Simulation summary

formula & system & theory & remark & result \\
\hline
germanium vacancy close to the interface between SiO$_2$ and Si$_{0.75}$Ge$_{0.25}$(110) strained to the Si lattice constant & d = 2.8 Å from interface 1 into Si$_{0.75}$Ge$_{0.25}$, NN: 4 Si & r²SCAN & one site in one model; the defect moves or rebonds away from this site; its rebonding leaves an atom further out short of a bond; not converged with the cell's size; the same calculation in HSE06 missed its lab check & defect transition level (-1/-3) above E$_V$ of Si$_{0.75}$Ge$_{0.25}$ 0.52 eV \\
missing Si atom near the interface of pseudomorphic Si on Si$_{0.75}$Ge$_{0.25}$(001) & d = 2.1 Å from interface 1 into Si$_{0.75}$Ge$_{0.25}$, NN: 4 Si & TASK & one site in one model; one charge is only metastable; a nearby site is lower; a lower state of another sort isn't counted; the same calculation in HSE06 missed its lab check & defect transition level (+2/+1) above E$_V$ of Si$_{0.75}$Ge$_{0.25}$ -0.27 eV; defect transition level (+1/0) above E$_V$ of Si$_{0.75}$Ge$_{0.25}$ -0.15 eV \\